We ran DFT-HSE06 on a Si dangling bond (backed by three C) with B in place of the Si near the interface of SiO2 on the polar faces of 4H-SiC (model 3) (in the 4H-SiC, 0.7 Å away from interface 1 with SiO2, Si face (0001)) (remark: one site in one model) and found that its total spin magnetic moment (q = 0) is 0.00 Bohr magnetons, its B–C bond length, the shortest bond of the B atom, in charge state 0 is 1.631 Å and its q_IAO(B), charge state 0 is 0.23 e.